crystal	symmetry	system	theory	remark	result
one Fe atom on free-standing monolayer GaS with one S vacancy in the upper face	-	-	r2SCAN+rVV10	this method missed its lab check	adsorption energy at the most stable site, relative to the isolated atom (positive = bound) 4.38 eV; E$_{TS}$ (through-sheet penetration, free atom = 0) -1.37 eV; adsorption energy at the most stable site relative to bulk Fe, negative if more stable than the bulk 0.50 eV; energy of the penetration transition state referenced to bulk Fe 3.52 eV; energy at the most stable site relative to an adatom on the pristine sheet -3.68 eV; energy difference between the penetration transition state and an adatom on the pristine sheet, positive if the transition state is higher -0.66 eV
SiH4 adsorbed on Si-terminated tetragonal MoSi2(112) precovered with 14.5 F per nm²	-	1.24 nm² cell	optB88-vdW//rev-vdW-DF2	the same calculation in rev-vdW-DF2 missed its lab check on clean surfaces; the surface itself rearranges; the layer has a lower arrangement that the search missed; may include a further rebuilding of the surface	binding energy to the surface (negative if bound) -0.40 eV; E$_{ads}$ − E$_{ads}$(clean surface), positive if weaker -0.12 eV
elementary step *MoCl$_{5}$ + *BH$_{2}$ → *MoCl$_{4}$ + *BH$_{2}$Cl on the Mo(110) surface	-	-	RPBE//rev-vdW-DF2	this method puts whole depositions too far uphill	reaction energy at infinite separation of the adsorbed species -0.51 eV
electron-induced dipolar dissociation of gaseous CF$_{3}$CN into F⁻ and CF$_{2}$CN⁺	-	parent molecule: trifluoroacetonitrile	ωB97M-V//ωB97X-D3(BJ)	not checked against measurements	thermodynamic threshold energy at 0 K 11.13 eV
capacitor stack at 0 V (film: wurtzite Al$_{0.67}$Sc$_{0.33}$N (0001), both electrodes: B-terminated TiB$_{2}$ (0001))	-	8 cation planes thick, ordered alloy with zigzag chains of the rarer cation, AlB2-type TiB2 strained to fit the film, abrupt single-domain model, at the interface that the polarization points toward	r2SCAN+rVV10	not checked against measurements; the electrode is strained by up to 6.8%; an electrode reconstructed	2D density of Sc(film)···Ti(electrode) close contacts 3.6 per nm²; min. contact length (film Sc to electrode Ti) 3.73 Å; average contact length d$_{avg}$ from scandium in the film to titanium in the electrode 3.73 Å
anatase TiO$_{2}$	I4$_{1}$/amd, tetragonal	Au in an interstitial position	HSE06	this charge state isn't settled	distance between Au and its nearest neighbor O in the +3 charge state 1.97 Å; distance between Au and its nearest neighbor O in the +1 charge state 2.03 Å
F adatom on free-standing monolayer h-BN	-	-	HSE06	-	charge state with the lowest formation energy at midgap E$_{F}$ -1 e; maximum stable charge state 0.00 e; lowest stable charge state -1 e
Ru(chd) adsorbed on Ru(0001) precovered with 7.5 CO per nm²	-	1.59 nm² cell, chd: 1,3-cyclohexadiene	RPBE//rev-vdW-DF2	the same calculation in rev-vdW-DF2 missed its lab check on clean surfaces; the clean surface's cell may differ in width	E$_{ads}$ − E$_{ads}$(clean surface), positive if weaker 1.10 eV
Si(110) slab with H atoms on the remaining surface sites	-	band of the bend of SiH bonded to three Si (the higher in wavenumber of 2 such; 2 modes per cell) at the reacting site after the step Si2H6(g) → SiH3* + SiH3* (at two bonded surface atoms (bare Ge and bare Ge)), 1.3 nm² cell	PBEsol	not checked against measurements; the product may have lower forms	per-cell infrared absorption intensity for light polarized normal to the surface 0.0 km/mol
fluorinated wurtzite ZnO(10-10), with 11.9 F per nm²	-	surface O atom (bonded to 3 Zn, and to Hf of the adsorbate; 1.7 Å below the adsorbate-free surface's top heavy atom) beside reacted HfCl4 (split into Cl3Hf (on F, O and Zn) and Cl (on Zn)), coverage 0.75 per nm²	r2SCAN ΔSCF on r2SCAN+rVV10 geometries	its lab check passed, but had no case like this; the surface is metastable, as it has a lower form; other products may be lower	O 1s binding energy (referenced to the vacuum level of the adsorbate-free surface, calibrated to one measured line) 537.50 eV; O 1s binding energy shift relative to the substrate peak 0.33 eV; initial-state contribution to the substrate-referenced oxygen 1s binding-energy shift 0.10 eV; O 1s XPS shift due to final-state effects, measured from the substrate's own peak 0.23 eV
CH4 adsorbed on bare InP(110)	-	coverage 0.68 per nm², intact	r2SCAN+rVV10	-	distortion energy of the surface on adsorption 0.00 eV; adsorbate contribution to the deformation energy 0.01 eV; interaction energy of the deformed adsorbate and surface -0.24 eV; non-local dispersion part of the adsorption energy -0.12 eV; ΔZPE_ads 0.02 eV; maximum harmonic frequency of the adsorbate 3131 1/cm
reduced-density amorphous InGaZnO$_{4}$ (ρ = 5.53 g cm⁻³)	-	O atom (neighbours Zn at 2.04 Å (which has 5 O), Zn at 2.06 Å (4 O), In at 2.07 Å (5 O), In at 2.10 Å (5 O)), defect-free, quenched sample 3, 1 eV broadening, energy scale calibrated to ZnO's measured peak	r2SCAN with half a core hole	such values missed their lab check; a learned potential made the glass	X-ray absorption onset E$_{onset}$ at the O K edge (0.25 Mb criterion) 531.65 eV; centre of gravity of the oxygen K-edge X-ray absorption spectrum over 528–548 eV 538.56 eV; 1st peak energy in O K-XANES (of 2 peaks) 534.8 eV; O K-edge absorption peak energy (2nd of 2 peaks) 537.7 eV
isolated Cu adatom on the bare AlN(10$\bar{1}$0) surface	-	-	r2SCAN+rVV10	this method missed its lab check on metal adatoms	atomic adsorption energy with respect to the isolated atom (negative means binding) -2.494 eV
electron-induced dipolar dissociation of gaseous OAc into O⁻ and CH$_{3}$CO⁺	-	parent molecule: the neutral radical of the acetato ligand	B2GP-PLYP-D3(BJ)//ωB97X-D3(BJ)	not checked against measurements	thermodynamic threshold energy at 0 K 9.86 eV
In-site Zn complexed with added H near the boundary between amorphous Al$_{2}$O$_{3}$ and the (001) face of bixbyite In$_{2}$O$_{3}$	-	3.9 Å into the bixbyite In2O3 from interface 1	HISS	one site in one model; a metastable level in HSE06; the same calculation in HSE06 missed its lab check	thermodynamic charge transition level ε(+2/+1) above the valence-band maximum of bixbyite In$_{2}$O$_{3}$ 1.35 eV; thermodynamic charge transition level ε(+1/0) above the valence-band maximum of bixbyite In$_{2}$O$_{3}$ 0.64 eV
alpha-cristobalite SiO$_{2}$ (101) surface, single silanol coverage 4.9 /nm²	-	reaction O-Mo(NtBu)2(NMe2)* + H2O → O-Mo(NtBu)(NHtBu)(NMe2)(OH)* (addition across a double bond; following O-H* + Mo(NtBu)2(NMe2)2 → O-Mo(NtBu)2(NMe2)* + HNMe2; the grafted Mo is bonded to one O of the surface), 1.63 nm² cell	r2SCAN+rVV10	-	net charge of the reacting Mo atom from Bader analysis of the transition state 2.40 e; net charge of the reacting N atom from Bader analysis of the transition state -1.25 e; net charge of the reacting O atom from Bader analysis of the transition state -1.18 e; net charge of the reacting H atom from Bader analysis of the transition state 0.55 e